{"compound": "IrO2", "space_group": "P42/mnm", "system": "Cr solute, chemical-potential range limited by precipitation of the pure elements or by vacancies forming spontaneously, without other compounds as competing phases", "method": "optB86b-vdW on r²SCAN geometries", "remark": "the same calculation in r2SCAN missed its lab check", "Q (V_Ir mechanism, equilibrium, Ir-rich, from the most stable site) [eV]": 7.30, "equilibrium activation energy Q for diffusion via Ir vacancies in the O-rich limit, measured from its lowest-energy site [eV]": 4.46}